Simulation summary

At the PBEsol0 level, ScGa3O6 (R3) shows a computed bandgap of 5.8 eV.